Simulation summary

When Rh on Zr's site in monoclinic ZrO2 (P21/c) (charge 0, spin 1/2, about C1 symmetry, nucleus: Zr with 7 O at 2.07 to 2.27 Å, 3.61 Å from the atom with the most spin) is calculated with PBEsol on HSE06 geometries (remark: hardly checked against measurements for such a metal; the isotropic part lacks core polarization), the b(⁹¹Zr) (axial hf coupling, A∥ = a + 2b) is -1.21 MHz.